Computed values

Crystal; System; Method; Dipole moment μ at an interatomic distance of 0.8 Å [D]; Dipole moment μ at an interatomic distance of 0.9 Å [D]; Dipole moment μ at an interatomic distance of 1 Å [D]; Dipole moment μ at an interatomic distance of 1.1 Å [D]; Dipole moment μ at an interatomic distance of 1.2 Å [D]; Dipole moment μ at an interatomic distance of 1.3 Å [D]
isolated neutral Mg–Si diatomic system; positive sign corresponds to δ+ on Si, lowest electronic state obtained; scalar-relativistic r2SCAN; -1.22; -1.33; -1.42; -1.51; -1.66; -1.88